Computed values

1. BiScSe3 (#11), (010) slab, d_slab = 7.9 Å: WC (remark: doubtful: it includes the strain energy of another functional's geometry) surface energy γ 0.55 J/m^2
2. Ag2Al5Cu5 (#156): r2SCAN meta-GGA near-Fermi-level density of states (DOS, window half-width ≈ 0.4 eV) 0.299 states/eV per atom
3. CdF6Fr2K (#87), neutral fluorine monovacancy (site 1 of 2), calculated in a cell of 30 atoms: r2SCAN meta-GGA (remark: doubtful: a label or description may not fit the structure that was computed) mean outward relaxation of the nearest neighbours around the defect 0.128 Å, greatest distance moved by any host atom 0.252 Å
4. Rb2TcBr2I4 (C2/m), (001) surface, 6.3 Å film: DFT (PBEsol) near-Fermi-level density of states (DOS, window half-width ≈ 0.2 eV) 1.395 states/eV per atom